monoclinic B₃O₁₅P₃PbSr₂ [C2], uniaxial strain ∥ [100]: +2%
functional: PET-OMat-S (machine-learned potential)
ΔE vs. the undeformed cell: 1.702 meV atom⁻¹
σ (uniaxial, tension positive): 2.202 GPa

monoclinic magnesium phosphide (Mg₃P₂) [C2/m], biaxially strained by -2.4% in the (001) plane
functional: r2SCAN
ΔE vs. the undeformed cell: 10.26 meV atom⁻¹
mean biaxial stress (tension positive): -3.553 GPa

monoclinic Ag₂O₄SiZn [Pc], +1.6% equibiaxial strain in (001), other strain components zero
functional: PET-MAD-S 1.6 (machine-learned potential)
ΔE vs. the undeformed cell: 4.090 meV atom⁻¹
mean biaxial stress (tension positive): 3.128 GPa

TiO [P-62m], -0.75% biaxial strain in the (0001) plane
functional: PBEsol
ΔE vs. the undeformed cell: 1.569 meV atom⁻¹
mean biaxial stress (tension positive): -3.472 GPa

C2H4S2 [Pna21], +0.75% shear strain between [010] and [100]
functional: rVV10
remark: doubtful: the cell may not be fully relaxed
ΔE vs. the undeformed cell: 0.009 meV atom⁻¹

rhombohedral Co₄Ge₂Ni [R3̄m], biaxially strained by -0.75% in the (0001) plane
functional: r2SCAN
remark: doubtful
ΔE vs. the undeformed cell: 1.738 meV atom⁻¹
mean biaxial stress (tension positive): -3.120 GPa

monoclinic tetraphosphorus nonasulfide (P₄S₉) [P2₁/c], uniaxial strain ∥ [100]: -1%
functional: rVV10
ΔE vs. the undeformed cell: 0.127 meV atom⁻¹
σ (uniaxial, tension positive): -0.161 GPa

Sn5SiGe6 [P3m1], -3% biaxial strain in the (0001) plane
functional: GFN1-xTB (tight binding)
ΔE vs. the undeformed cell: 17.60 meV atom⁻¹
mean biaxial stress (tension positive): -3.240 GPa

monoclinic CGe₄Si₄Sn [Cm], biaxially strained by +1.5% in the (100) plane
functional: r²SCAN+SOC
ΔE vs. the undeformed cell: 5.230 meV atom⁻¹
mean biaxial stress (tension positive): 2.749 GPa

orthorhombic SSn₅Te₄ [Imm2], biaxially strained by +3% in the (100) plane
functional: PET-MAD-S 1.6 (machine-learned potential)
ΔE vs. the undeformed cell: 12.08 meV atom⁻¹
mean biaxial stress (tension positive): 1.684 GPa

3R-CCuNS, biaxially strained by -1% in the (101̄0) plane
functional: WC
ΔE vs. the undeformed cell: 1.410 meV atom⁻¹
mean biaxial stress (tension positive): -1.330 GPa

tetragonal Al₆CaSc [P4/mmm], biaxially strained by -3% in the (001) plane
functional: PET-OMat-S (machine-learned potential)
ΔE vs. the undeformed cell: 17.52 meV atom⁻¹
mean biaxial stress (tension positive): -5.520 GPa

monoclinic Se₈Sn₂TiW [C2/m], biaxially strained by -0.5% in the (001) plane
functional: PBEsol
ΔE vs. the undeformed cell: 0.283 meV atom⁻¹
mean biaxial stress (tension positive): -0.316 GPa

cubic CoV₃ [Pm3̄n], uniaxially strained by -3% along [001], zero transverse strain
functional: PET-OMAD-S (machine-learned potential)
ΔE vs. the undeformed cell: 13.27 meV atom⁻¹
σ (uniaxial, tension positive): -12.23 GPa

monoclinic CrP₄V₃ [Pm], biaxially strained by -2% in the (001) plane
functional: PBEsol
ΔE vs. the undeformed cell: 10.50 meV atom⁻¹
mean biaxial stress (tension positive): -6.820 GPa

spinel zinc gallate, uniaxially strained by +1.6% along [001], zero transverse strain
functional: PET-OMAD-S (machine-learned potential)
ΔE vs. the undeformed cell: 2.008 meV atom⁻¹
σ (uniaxial, tension positive): 3.811 GPa

AlB4N5 [I-4m2], -1.5% biaxial strain in the (100) plane, other dimensions held
functional: PBEsol
ΔE vs. the undeformed cell: 8.892 meV atom⁻¹
mean biaxial stress (tension positive): -14.44 GPa

trigonal Ge₂Si₇Sn₃ [P3m1], +2% equibiaxial strain in (112̄0), other strain components zero
functional: PBEsol
ΔE vs. the undeformed cell: 9.550 meV atom⁻¹
mean biaxial stress (tension positive): 3.110 GPa

CoNi4Al5 [P3m1], -2.4% biaxial strain in the (0001) plane
functional: MACE-MPA-0 (machine-learned potential)
ΔE vs. the undeformed cell: 11.72 meV atom⁻¹
mean biaxial stress (tension positive): -6.428 GPa

trigonal BrCaO₆Rh [P312], biaxially strained by +1.2% in the (0001) plane
functional: PBEsol
ΔE vs. the undeformed cell: 2.942 meV atom⁻¹
mean biaxial stress (tension positive): 3.249 GPa

Ag2Cu2Al [Imm2], -1% uniaxial strain along [100]
functional: PBEsol
remark: doubtful
ΔE vs. the undeformed cell: 0.160 meV atom⁻¹

orthorhombic tungsten diphosphide, strained +2.4% in shear between [100] and [001]
functional: PET-MAD-S 1.6 (machine-learned potential)
ΔE vs. the undeformed cell: 3.959 meV atom⁻¹
shearing stress: 3.586 GPa

orthorhombic IrMgSn₂ [Cmcm], uniaxial strain ∥ [001]: -1.5%
functional: PET-OMat-S (machine-learned potential)
ΔE vs. the undeformed cell: 1.407 meV atom⁻¹
σ (uniaxial, tension positive): -1.403 GPa

tetragonal Ba₂S₂Te₂Zr [I4/mmm], uniaxial strain ∥ [001]: -1.5%
functional: mBEEF
ΔE vs. the undeformed cell: 1.632 meV atom⁻¹
σ (uniaxial, tension positive): -0.995 GPa